Calculated properties

Within PBEsol, orthorhombic CdPbRb2 (Cmcm) (remark: doubtful: the gap is so narrow that the bands may be crossed or inverted) is found to have a computed band gap of 0.11 eV.